Q: What does HISS give for an N vacancy close to the SiO2/Al0.25Ga0.75N interface for the two polar orientations of Al0.25Ga0.75N (in Al0.25Ga0.75N, 5.9 Å from interface 2 (Al0.25Ga0.75N (000-1), N face, against SiO2), 2 Al + 2 Ga neighbours) (remark: one site in one model; the same calculation in HSE06 missed its lab check)?
A: The trap energy ET − EV for the +1/0 transition, with respect to the Al0.25Ga0.75N valence band is 3.80 eV and the trap energy ET − EV for the 0/-1 transition, with respect to the Al0.25Ga0.75N valence band is 3.90 eV.

Q: What does HISS give for interstitial H near the interface of Si3N4 on the polar faces of Al0.25Ga0.75N (0.1 Å into the amorphous Si3N4 from interface 2, the N face, (000-1), of Al0.25Ga0.75N against Si3N4, bonded to 1 N at charge +1, bonded to 1 Si at charge -1) (remark: one site in one model; one charge is only metastable; the H stays a proton, with its electrons on the stack's own atoms; the same calculation in HSE06 missed its lab check)?
A: The trap energy ET − EV for the +1/0 transition, with respect to the Al0.25Ga0.75N valence band is 5.58 eV.